Calculated properties

1. C1 Nb1 Zr1 (P-3m1), superlattice with a 4 + 4 repeat: PBEsol+SOC density of states within about 0.4 eV of the Fermi level 0.754 states/eV per atom
2. C2 Nb1 V1 (Pmmn), superlattice with a 4 + 4 repeat: HSE06 density of states within about 0.4 eV of the Fermi level 0.380 states/eV per atom
3. Zr2Pd4ZnGa (P-6m2), 2 + 2 superlattice: r2SCAN density of states within about 0.4 eV of the Fermi level 0.531 states/eV per atom
4. C2 W1 (R-3m): r2SCAN density of states within about 0.4 eV of the Fermi level 0.276 states/eV per atom
5. CoSi (cobalt monosilicide) (Pnma): SOGGA density of states within about 0.4 eV of the Fermi level 0.547 states/eV per atom
6. Sn1 Y1 (Cmcm): r²SCAN+D3(BJ) density of states within about 0.4 eV of the Fermi level 0.509 states/eV per atom
7. Ni2B (dinickel boride) (P6_3/mmc): HSEsol density of states within about 0.4 eV of the Fermi level 0.378 states/eV per atom
8. Zr3Ta3AlIr (R32), 2 + 2 superlattice: HSE06 density of states within about 0.4 eV of the Fermi level 0.601 states/eV per atom
9. Pb1 Sn1 Zr6 (P-6m2), superlattice with a 1 + 1 repeat: optB88-vdW density of states within about 0.4 eV of the Fermi level 1.020 states/eV per atom
10. Zr2SiGe (P21/c), 2 + 2 superlattice: r2SCAN density of states within about 0.4 eV of the Fermi level 0.287 states/eV per atom
11. Ge2 Ir3 (P-3m1): HSE06 density of states within about 0.4 eV of the Fermi level 0.186 states/eV per atom
12. Al1 Au1 Ga2 La1 (Imm2): HISS density of states within about 0.4 eV of the Fermi level 0.198 states/eV per atom